Calculated properties

[HISS] regular Si-O bond near the interface of HfO2 on Si(001), 0.1 Å into the Si from interface 2, the lower (001) face of Si against HfO2, total charge 0, reaction: Si-O + H2 → Si-H + H-O (remark: one path at one site in one model; not checked against measurements): energy of the initial state relative to the neutral site alone and H2 in the gas = 0.23 eV, energy of the transition state relative to the neutral site alone and H2 in the gas = 2.73 eV